Computed values

## triclinic AgCuMo$_8$ (P$\bar{1}$)
HISS results
density of states within about 0.4 eV of the Fermi energy: 0.632 states/eV per atom
formation energy referenced to the I4/m phases of Mo$_4$Ag and Mo$_4$Cu: 10.39 meV atom⁻¹

## Ag2SiSeTe2 (Cmc21)
HISS+SOC results
calculated minimum direct energy gap: 1.564 eV

## cubic RhKCs$_2$F$_6$ (Fm$\bar{3}$m)
HSE06 results
calculated minimum direct energy gap: 4.431 eV

## cubic RuTaLiSi (F$\bar{4}$3m)
DD-r²SCANH results
calculated minimum direct energy gap: 2.081 eV

## tetragonal AlGa$_2$N$_3$ (I$\bar{4}$m2), ε$_{biax}$ = -0.75% in the (110) plane
r²SCAN results
out-of-plane strain normal to (110): 0.802 %

## rhombohedral Ga$_2$Al$_5$P$_4$Bi$_3$ (R3m)
r²SCAN results
remark: doubtful; metallic, and in good metals electrons carry most of the heat; the lattice part leaves out scattering by electrons, so may be too high
lattice thermal conductivity parallel to c (300 K): 4.207 W m⁻¹ K⁻¹

## trigonal Pb$_2$Si (P3m1)
LDA (VWN) results
density of states within about 0.2 eV of the Fermi energy: 0.218 states/eV per atom

## monoclinic Bi$_3$SbS$_3$Te$_3$ (Pm), [010] axis strained uniaxially by -1.6%
rVV10 results
energy relative to the unstrained structure: 1.504 meV atom⁻¹
uniaxial stress σ (positive in tension): -0.978 GPa